{"compound": "interstitial H near the monoclinic HfO2(001)/amorphous SiO2 interface", "system": "0.5 Å from interface 1 in a-SiO2, bonded to 1 O for q = +1 and to 2 Hf for q = -1", "method": "HSE06", "remark": "one site in one model; shallow levels aren't counted; its depth differs with its charge", "preferred charge state with EF at the top of the valence band of monoclinic HfO2 [e]": 1, "defect charge state favoured when the Fermi level sits at the conduction-band minimum of m-HfO2 [e]": -1}